[HSE06] interstitial H near the interface of amorphous Al2O3 on amorphous In3GaZn2O8, 0.5 Å into the amorphous In3GaZn2O8 from interface 1, bonded to 1 O at charge +1, bonded to 1 Ga + 1 Zn at charge -1 (remark: one site in one model; a metastable level; this method missed its lab check; includes rebonding): vertical level above valence band of amorphous In3GaZn2O8 (charge -1 to 0) = 0.44 eV, relaxation energy after the vertical transition (charge -1 to 0) = 1.55 eV, mass-weighted displacement ΔQ between the charge states (0/-1) = 6.4 amu^½ Å
[HSE06] oxygen vacancy near the a-HfO2/a-In3GaZn2O8 interface, site in the amorphous HfO2 film, 3.4 Å off interface 1, CN = 3 (Hf) (remark: one site in one model; one charge is only metastable; not converged with the cell's size; this method missed its lab check; includes rebonding): vertical level above valence band of amorphous In3GaZn2O8 (charge 0 to +1) = 2.09 eV, relaxation energy after the vertical transition (charge 0 to +1) = 1.11 eV, mass-weighted displacement ΔQ between the charge states (+1/0) = 7.2 amu^½ Å